Calculated properties

* Zr<sub>4</sub>N (Pm-3m): hybrid DFT (HSE06) calculated energy gap 0.00 eV
* Nb<sub>2</sub>Co<sub>3</sub>Cu (R-3m), +1% (10-10) biaxial strain: hybrid DFT (HSE06) calculated energy gap 0.00 eV
* C<sub>6</sub>Cl<sub>2</sub>N<sub>4</sub>S<sub>2</sub> (P2<sub>1</sub>/c), under 2 GPa: HSE06+D3 calculated energy gap 1.71 eV
* V<sub>2</sub>RhPd (P4/mmm): hybrid DFT (HSE06) calculated energy gap 0.00 eV
* ScGa<sub>2</sub>AlN<sub>4</sub> (Pm), under +2.25% shear between [100] and [010]: DFT (PBEsol) calculated energy gap 2.73 eV
* Pt<sub>4</sub>Mn<sub>5</sub> (I4/mmm), with the lattice vectors of Pt<sub>4</sub>Ni<sub>5</sub>: DFT (PBEsol) (remark: doubtful) calculated energy gap 0.00 eV
* MnCr<sub>2</sub>SiSe<sub>6</sub> (R3), -2% (0001) biaxial strain: hybrid DFT (HSE06) calculated energy gap 0.68 eV
* LiScTe2 (Pmma): hybrid DFT (HSE06) calculated energy gap 0.00 eV
* LaMnSiN (P4/nmm), NSP calculation: DFT (PBEsol) calculated energy gap 0.00 eV
* Sc<sub>2</sub>SnN<sub>3</sub> (P-3m1): AM05 calculated energy gap 0.00 eV
* A15 V<sub>3</sub>Rh: hybrid DFT (HSE06) calculated energy gap 0.00 eV; vs experimental value: band gap 0 eV (A15, a metal, no gap)
* BiF<sub>3</sub> (P6<sub>3</sub>/mmc): rSCAN calculated energy gap 5.77 eV
* PbFCl-type GdOCl, uniaxial [001] strain of -1.5%: optB86b-vdW+U+SOC calculated energy gap 4.53 eV
* AgCNSe (Pnnm), (010)-plane biaxial strain: +2.4%, cell clamped out of plane: HSE12 calculated energy gap 3.41 eV
* IrAuS4 (P2/m), +2.25% biaxial strain in the (001) plane, other dimensions held: TPSS calculated energy gap 0.66 eV
* W<sub>2</sub>Ru (Cmcm): hybrid DFT (HSE06) calculated energy gap 0.00 eV
* orthorhombic CaTiO3 (Pnma): DFT (r2SCAN) calculated energy gap 2.84 eV; vs experimental value: band gap 3.6 eV (approximate)
* K<sub>2</sub>GeI<sub>6</sub> (I4/m): DFT (r2SCAN) calculated energy gap 0.51 eV
* Ta<sub>3</sub>Ni<sub>4</sub> (I4/mmm): hybrid DFT (HSE06) calculated energy gap 0.00 eV
* Pb<sub>2</sub>CdSn<sub>3</sub>S<sub>6</sub> (C2/m), [100] axis strained by -3%, remaining dimensions unchanged: hybrid DFT (HSE06) calculated energy gap 0.51 eV
* Cu<sub>2</sub>HPS<sub>4</sub> (P1): hybrid DFT (HSE06) calculated energy gap 2.45 eV
* MgGaSiN<sub>3</sub> (Cc): hybrid DFT (HSE06) calculated energy gap 4.92 eV
* CsCl-type MgO, under 16 GPa: WC calculated energy gap 3.29 eV; vs experimental value: MgO (rock-salt, Fm-3m) at ambient pressure: band gap 7.8 eV (approximate)
* HfZrTa<sub>2</sub>NbC<sub>5</sub> (Imm2), -3% (001) biaxial strain: DFT (PBEsol) calculated energy gap 0.00 eV
* BiCrF<sub>6</sub> (R-3): hybrid DFT (HSE06) calculated energy gap 5.01 eV
* Co<sub>6</sub>NiTa<sub>2</sub>V<sub>2</sub> (P3m1), -1.5% (0001) biaxial strain: hybrid DFT (HSE06) calculated energy gap 0.00 eV
* C2H4N2Se2 (P21/c): HSE06+D3 calculated energy gap 2.64 eV
* ScSb2O4Cl (P4/mmm), in the LuSb2O4Cl lattice: DFT (r2SCAN) calculated energy gap 1.29 eV
* Ga6NPAs4 (Pm): DFT (r2SCAN) calculated energy gap 0.00 eV
* MgSnO2 (Imma), on the lattice of CdSnO2: rVV10 calculated energy gap 1.65 eV
* C4H5BrN2O (P-1): DFT-LDA calculated energy gap 3.72 eV
* NbSnS<sub>4</sub> (P2/m): optB88-vdW calculated energy gap 0.00 eV